We ran r2SCAN on an I dopant on a C site (IC) in 4H-carborundum (space group P6_3mc, hexagonal) (site 2b, first coordination shell 4 × Si, average site–Si distance 1.88 Å) (remark: this charge state isn't settled) and found that its Bader charge on I for defect charge state q = +3 is -0.85 e, its Bader charge on I for defect charge state q = 0 is -0.76 e and its Bader charge on I for defect charge state q = -1 is -0.75 e.